* AlS, sheet, on the lattice of GaS: GGA-PBEsol electron affinity 4.1 eV